Calculated properties

## pristine monoclinic HfO₂(1̄11), surface O atom (bonded to 2 Hf, and to Si of the adsorbate; 0.1 Å above the adsorbate-free surface's top heavy atom) beside reacted SiBr4 (split into Br3Si (on Hf and O) and Br (on Hf)), surface coverage 0.76 nm⁻²
HSE06 ΔSCF on r2SCAN+rVV10 geometries results
remark: its lab check passed, but had no case like this; other products may be lower
binding energy Eb of the oxygen 1s level with respect to the vacuum level of the surface without adsorbates (calibrated to one measured line): 536.96 eV
ΔBE(O 1s) vs. the substrate peak: 1.47 eV

## amorphous SiO₂ surface with OH at an areal density of 4.1 nm⁻², surface O atom (bonded to Si, and to Al of the adsorbate; 0.1 Å above the adsorbate-free surface's top heavy atom) beside the adsorbed product of the step O-H* + AlMe2(OiPr) → O-AlMe(OiPr)* + CH4, surface coverage 0.69 nm⁻²
r2SCAN ΔSCF on r2SCAN+rVV10 geometries results
remark: its lab check passed, but had no case like this; one small patch, and a learned potential made the glass; the surface is metastable, as it has a lower form; the product may have lower forms
binding energy Eb of the oxygen 1s level with respect to the vacuum level of the surface without adsorbates (calibrated to one measured line): 537.08 eV
ΔBE(O 1s) vs. the substrate peak: -1.13 eV
ΔBE_initial(O 1s) vs. substrate peak: -1.18 eV
core-hole screening contribution to the O 1s BE shift relative to the substrate signal: 0.05 eV